| Formula | System | Functional | Remark | Result |
|---|---|---|---|---|
| a-InGaZnO (In:Ga:Zn = 5:1:6) | O atom (bonded to 3 In and 1 Ga; 3.12 Å from the defect) at interstitial H (charge +1; as a hydroxyl; nearest metals In at 2.6 Å, Zn at 2.7 Å, In at 2.8 Å, In at 2.8 Å and Ga at 2.9 Å) | HSE06 on r2SCAN geometries | such values missed their lab check; a learned potential made the glass | ¹⁷O NMR quadrupolar coupling parameter C_Q -1.92 MHz |
| hexagonal La2O3 | Ni_La, charge -1, spin 1, about C3v symmetry, nucleus: La with 7 O at 2.33 to 2.80 Å, 3.32 Å from the atom with the most spin, mean of 3 alike | PBEsol on HSE06 geometries | hardly checked against measurements for such a metal; the isotropic part lacks core polarization | ¹³⁹La isotropic hyperfine coupling constant -1.80 MHz; b(¹³⁹La) (A∥ = a_iso + 2b) 0.23 MHz |
| cubic rocksalt (B1) AlN with magnesium and germanium substituting 16.7% and 16.7% of the cations, respectively | 0 GPa, Al32Mg8Ge8N48 quasirandom supercell, single configuration | r2SCAN+rVV10 | - | mean qB(Al) 2.54 e; mean qB(Ge) 2.17 e; mean qB(Mg) 1.72 e; mean qB(N) -2.34 e |
| one bromine atom introduced into the amorphous Ta2N structure | in one cell, at the highest saddle of the easiest endless path, with nearby atoms Ta 2.53, Ta 2.59, Ta 2.61, Ta 2.64, Ta 2.72, Ta 2.78, Ta 2.84 Å away, without zero-point energy | PBEsol on rescaled r2SCAN geometries | not checked against measurements; a cell of the glass isn't fully settled; the settled glass's own saddles weren't calculated, which makes the barrier unsure; for H in metallic glasses such barriers are mostly above the measured ones; a learned potential made the glass | activation energy Qp for permeation from gaseous Br2 on a per-atom basis 3.10 eV |